Simulation summary

Within r2SCAN+SOC + Boltzmann transport with a constant mean free path, orthorhombic TaFeP in Pnma, #62 (r2SCAN structure, axes b < a < c) (remark: not checked against measurements) is found to have a transverse ordinary magnetoresistance Δρ/ρ0 (three-axis mean, B × mean free path = 100 T·nm) of 1.5 %, a transverse ordinary magnetoresistance Δρ/ρ0 (three-axis mean, B × mean free path = 1000 T·nm) of 57 %, an orbital Δρ∥/ρ0 averaged over three axes at Bℓ = 100 T·nm of 0.46 % and an orbital Δρ∥/ρ0 averaged over three axes at Bℓ = 1000 T·nm of 11 %.
Within r2SCAN+SOC + Boltzmann transport with a constant mean free path, orthorhombic W2OsB2 in Pnnm, #58 (r2SCAN structure, axes c < a < b) (remark: not checked against measurements) is found to have a transverse ordinary magnetoresistance Δρ/ρ0 (three-axis mean, B × mean free path = 100 T·nm) of 4.1 %, a transverse ordinary magnetoresistance Δρ/ρ0 (three-axis mean, B × mean free path = 1000 T·nm) of 95 %, an orbital Δρ∥/ρ0 averaged over three axes at Bℓ = 100 T·nm of 1.4 % and an orbital Δρ∥/ρ0 averaged over three axes at Bℓ = 1000 T·nm of 22 %.
tetragonal Mg2Ga5 in I4/mmm, #139 (r2SCAN structure) was studied in HSE06 + Boltzmann transport with a constant mean free path (remark: not checked against measurements), where its transverse ordinary magnetoresistance Δρ/ρ0 (three-axis mean, B × mean free path = 100 T·nm) equals 3.2 %, its transverse ordinary magnetoresistance Δρ/ρ0 (three-axis mean, B × mean free path = 1000 T·nm) equals 66 %, its orbital Δρ∥/ρ0 averaged over three axes at Bℓ = 100 T·nm equals 1.3 % and its orbital Δρ∥/ρ0 averaged over three axes at Bℓ = 1000 T·nm equals 22 %.
Within r2SCAN + Boltzmann transport with a constant mean free path, orthorhombic Zr3NiO in Cmcm, #63 (r2SCAN structure, axes a < c < b) (remark: not checked against measurements) is found to have a transverse ordinary magnetoresistance Δρ/ρ0 (three-axis mean, B × mean free path = 100 T·nm) of 1.2 %, a transverse ordinary magnetoresistance Δρ/ρ0 (three-axis mean, B × mean free path = 1000 T·nm) of 33 %, an orbital Δρ∥/ρ0 averaged over three axes at Bℓ = 100 T·nm of 0.44 % and an orbital Δρ∥/ρ0 averaged over three axes at Bℓ = 1000 T·nm of 7.4 %.
Within r2SCAN+SOC + Boltzmann transport with a constant mean free path, rocksalt YS in Fm-3m, #225 (r2SCAN structure) (remark: not checked against measurements) is found to have a transverse ordinary magnetoresistance Δρ/ρ0 (three-axis mean, B × mean free path = 100 T·nm) of 0.52 %, a transverse ordinary magnetoresistance Δρ/ρ0 (three-axis mean, B × mean free path = 1000 T·nm) of 10 %, an orbital Δρ∥/ρ0 averaged over three axes at Bℓ = 100 T·nm of 0.27 % and an orbital Δρ∥/ρ0 averaged over three axes at Bℓ = 1000 T·nm of 2.4 %.
Within r2SCAN+SOC + Boltzmann transport with a constant mean free path, trigonal Ba7Al13 in P-3m1, #164 (r2SCAN structure) (remark: not checked against measurements) is found to have a transverse ordinary magnetoresistance Δρ/ρ0 (three-axis mean, B × mean free path = 100 T·nm) of 2.1 %, a transverse ordinary magnetoresistance Δρ/ρ0 (three-axis mean, B × mean free path = 1000 T·nm) of 80 %, an orbital Δρ∥/ρ0 averaged over three axes at Bℓ = 100 T·nm of 0.55 % and an orbital Δρ∥/ρ0 averaged over three axes at Bℓ = 1000 T·nm of 7.8 %.
tetragonal LuOs2Si2 in I4/mmm, #139 (r2SCAN structure) was studied in r2SCAN + Boltzmann transport with a constant mean free path (remark: not checked against measurements), where its transverse ordinary magnetoresistance Δρ/ρ0 (three-axis mean, B × mean free path = 100 T·nm) equals 0.71 %, its transverse ordinary magnetoresistance Δρ/ρ0 (three-axis mean, B × mean free path = 1000 T·nm) equals 21 %, its orbital Δρ∥/ρ0 averaged over three axes at Bℓ = 100 T·nm equals 0.29 % and its orbital Δρ∥/ρ0 averaged over three axes at Bℓ = 1000 T·nm equals 8.8 %.
orthorhombic ScPdGa in Pnma, #62 (r2SCAN structure, axes b < a < c) was studied in PBEsol + Boltzmann transport with a constant mean free path (remark: not checked against measurements), where its transverse ordinary magnetoresistance Δρ/ρ0 (three-axis mean, B × mean free path = 100 T·nm) equals 2.2 %, its transverse ordinary magnetoresistance Δρ/ρ0 (three-axis mean, B × mean free path = 1000 T·nm) equals 50 %, its orbital Δρ∥/ρ0 averaged over three axes at Bℓ = 100 T·nm equals 1.0 % and its orbital Δρ∥/ρ0 averaged over three axes at Bℓ = 1000 T·nm equals 16 %.
Within r2SCAN+SOC + Boltzmann transport with a constant mean free path, marcasite-type NiSb2 (r2SCAN structure, axes c < a < b) (remark: not checked against measurements) is found to have a transverse ordinary magnetoresistance Δρ/ρ0 (three-axis mean, B × mean free path = 100 T·nm) of 1.5 %, a transverse ordinary magnetoresistance Δρ/ρ0 (three-axis mean, B × mean free path = 1000 T·nm) of 46 %, an orbital Δρ∥/ρ0 averaged over three axes at Bℓ = 100 T·nm of 0.56 % and an orbital Δρ∥/ρ0 averaged over three axes at Bℓ = 1000 T·nm of 13 %.
Within LAK + Boltzmann transport with a constant mean free path, ZrCu2P2 in P-3m1 (r2SCAN structure) (remark: not checked against measurements) is found to have a transverse ordinary magnetoresistance Δρ/ρ0 (three-axis mean, B × mean free path = 100 T·nm) of 2.6 %, a transverse ordinary magnetoresistance Δρ/ρ0 (three-axis mean, B × mean free path = 1000 T·nm) of 91 %, an orbital Δρ∥/ρ0 averaged over three axes at Bℓ = 100 T·nm of 1.2 % and an orbital Δρ∥/ρ0 averaged over three axes at Bℓ = 1000 T·nm of 30 %.
Within HSE06 + Boltzmann transport with a constant mean free path, tetragonal Mg2Ir5B2As in P4/mbm, #127 (r2SCAN structure) (remark: not checked against measurements) is found to have a transverse ordinary magnetoresistance Δρ/ρ0 (three-axis mean, B × mean free path = 100 T·nm) of 4.2 %, a transverse ordinary magnetoresistance Δρ/ρ0 (three-axis mean, B × mean free path = 1000 T·nm) of 76 %, an orbital Δρ∥/ρ0 averaged over three axes at Bℓ = 100 T·nm of 3.2 % and an orbital Δρ∥/ρ0 averaged over three axes at Bℓ = 1000 T·nm of 45 %.
orthorhombic Pt3Si (r2SCAN structure, axes c < a < b) was studied in PBEsol + Boltzmann transport with a constant mean free path (remark: not checked against measurements), where its transverse ordinary magnetoresistance Δρ/ρ0 (three-axis mean, B × mean free path = 100 T·nm) equals 4.4 %, its transverse ordinary magnetoresistance Δρ/ρ0 (three-axis mean, B × mean free path = 1000 T·nm) equals 98 %, its orbital Δρ∥/ρ0 averaged over three axes at Bℓ = 100 T·nm equals 2.7 % and its orbital Δρ∥/ρ0 averaged over three axes at Bℓ = 1000 T·nm equals 40 %.
Hf5NiSb3 in P63/mcm (r2SCAN structure) was studied in HSE06 + Boltzmann transport with a constant mean free path (remark: not checked against measurements), where its transverse ordinary magnetoresistance Δρ/ρ0 (three-axis mean, B × mean free path = 100 T·nm) equals 3.9 %, its transverse ordinary magnetoresistance Δρ/ρ0 (three-axis mean, B × mean free path = 1000 T·nm) equals 100 %, its orbital Δρ∥/ρ0 averaged over three axes at Bℓ = 100 T·nm equals 1.8 % and its orbital Δρ∥/ρ0 averaged over three axes at Bℓ = 1000 T·nm equals 24 %.
Within HSE06 + Boltzmann transport with a constant mean free path, LuMo6S8 in R-3 (r2SCAN structure) (remark: not checked against measurements) is found to have a transverse ordinary magnetoresistance Δρ/ρ0 (three-axis mean, B × mean free path = 100 T·nm) of 1.2 %, a transverse ordinary magnetoresistance Δρ/ρ0 (three-axis mean, B × mean free path = 1000 T·nm) of 27 %, an orbital Δρ∥/ρ0 averaged over three axes at Bℓ = 100 T·nm of 0.44 % and an orbital Δρ∥/ρ0 averaged over three axes at Bℓ = 1000 T·nm of 15 %.
Within r2SCAN+SOC + Boltzmann transport with a constant mean free path, cubic LiMg2Ga in Fm-3m, #225 (r2SCAN structure) (remark: not checked against measurements) is found to have a transverse ordinary magnetoresistance Δρ/ρ0 (three-axis mean, B × mean free path = 100 T·nm) of 2.4 %, a transverse ordinary magnetoresistance Δρ/ρ0 (three-axis mean, B × mean free path = 1000 T·nm) of 80 %, an orbital Δρ∥/ρ0 averaged over three axes at Bℓ = 100 T·nm of 1.3 % and an orbital Δρ∥/ρ0 averaged over three axes at Bℓ = 1000 T·nm of 31 %.
Within LAK + Boltzmann transport with a constant mean free path, orthorhombic ScAlGe in Cmcm, #63 (r2SCAN structure, axes a < c < b) (remark: not checked against measurements) is found to have a transverse ordinary magnetoresistance Δρ/ρ0 (three-axis mean, B × mean free path = 100 T·nm) of 1.3 %, a transverse ordinary magnetoresistance Δρ/ρ0 (three-axis mean, B × mean free path = 1000 T·nm) of 36 %, an orbital Δρ∥/ρ0 averaged over three axes at Bℓ = 100 T·nm of 0.51 % and an orbital Δρ∥/ρ0 averaged over three axes at Bℓ = 1000 T·nm of 14 %.